Cu3In intermetallic (space group I4/mmm, #139) / optB88-vdW / volume 14 Å³ per atom